amorphous InGaZnO4, H atom (neighbours In at 1.97 Å (which has 5 O), In at 2.25 Å (5 O); nearest O at 2.64 and 2.79 Å) at an O vacancy holding one H (charge +1; as H on metal; the missing O was bonded to 3 In and 1 Ga; nearest metals In at 2.1 Å, In at 2.2 Å, Ga at 2.3 Å, In at 2.3 Å and Ga at 3.3 Å) by HSE06 on r²SCAN geometries (remark: such values missed their lab check, which had only other elements; a learned potential made the glass) -> quadrupole coupling C_Q of ²H 0.027 MHz, field-gradient asymmetry η 0.48